Computed values

[B3LYP-D4/C-PCM with no outer waters] Cd(C3H2O4)(OH)(H2O)3⁻ (aq), distorted trigonal bipyramidal, singlet, ligand bound by 1 carboxyl O; ligand, in any protonation state: malonate: d(O–H) of the most positively charged hydrogen = 0.969 Å, ZPE = 366.1 kJ mol⁻¹, number of atoms coordinated to Cd = 5